Compound	Symmetry	System	Method	Deepest defect transition level, from the nearer of the VBM and CBM [eV]	Donor ionisation energy (EC − ED) [eV]	Acceptor ionization energy ΔEA from the valence band edge [eV]	Defect capture barrier Eb (classical) [eV]
monoclinic Zr2ON2	C2/m	substitutional carbon impurity at the nitrogen site (C_N)	r²SCAN, against HSE06's band edges	1.43	2.44	1.43	0.41